Simulation summary

We ran DFT-LDA on the (11-20) facet of ferroelectric lithium niobate (slab thickness = 5.2 Å) and found that its ionisation energy is 6.51 eV.

When the (001) surface of LiScO2 (P41212) (9.9 Å film) is calculated with r²SCAN, the ionisation energy is 5.23 eV.